Simulation summary

We ran r²SCAN on the (11-20) surface plane of Zr4C2SbS (P-6m2) (film 6.8 angstroms in thickness) and found that its surface energy γ is 1.98 J/m².

When a neutral vacancy on the Sc sublattice in LaScGa6 (P4/mmm) (32-atom supercell, referenced to the pure elements) is calculated with SOGGA (remark: doubtful: it includes the strain energy of another functional's geometry), the formation energy is 2.89 eV.

We ran HSE06 on Re on the Ge site in alpha-germanium selenide (Pnma) (1-in-16 replacement) and found that its net μ_spin per cell is 1 μB and its max. atomic spin moment ms is 1.033 μB.

When the (1 1 0) surface plane of TiAuAl (F-43m) (film 10.7 angstroms in thickness) is calculated with r²SCAN, the electron work function is 4.17 eV.

When a neutral vacancy on the S sublattice in GaAlSeS (P3m1) (36-atom supercell, referenced to the pure elements) is calculated with MACE-MPA-0+D3(BJ) (machine-learned potential), the formation energy is 3.82 eV.

We ran r²SCAN on Ag on the Ni site in L10 NiCu (P4/mmm) (1-in-16 replacement) and found that its substitutional energy is 0.49 eV.

When Ca on the Y site (8-fold site) in LaY3Ag2 (P4/mmm) (1-in-12 replacement) is calculated with optPBE-vdW, the electronic DOS in a window of about ±0.4 eV centered on the Fermi energy is 1.114 states/eV per atom.

We ran HSE06 on SrRh2Sn2 (I4/mmm) and found that its electronic DOS in a window of about ±0.2 eV centered on the Fermi energy is 0.281 states/eV per atom.

When V2Pd5 (C2/c) is calculated with PBEsol, the min. internuclear distance is 2.595 angstrom.

We ran BLYP on the (1 0 0) surface plane of MgIrGe (P4/nmm) (film 6.1 angstroms in thickness) and found that its electron work function is 3.72 eV.

We ran PET-OMat-S (machine-learned potential) on Pd4Ni5 (I4/mmm) and found that its V/N is 12.9 A^3/atom.

We ran r²SCAN on the (1 0 0) surface plane of CdSn2Te3 (I4/mmm) (film 8.8 angstroms in thickness) and found that its average distance from each atom to its closest neighbor is 2.918 angstrom, its separation of the film's two opposite outermost atomic planes is 7.914 angstrom and its min. internuclear distance is 2.826 angstrom.